Simulation summary

W vacancy near the amorphous HfO2/monolayer WSe2 interface, 3.2 Å into monolayer WSe2 from interface 2, site bonded to 6 Se / HSE06+D3(BJ) (remark: one site in one model; this method missed its lab check) / 77Se isotropic hyperfine interaction at the main spin-bearing atom, charge state +1 28.3 MHz